formula; symmetry; theory; remark; mean electron mass [electron masses]
Ti3Pt2NiSi3; Cc; r²SCAN; doubtful; 1.49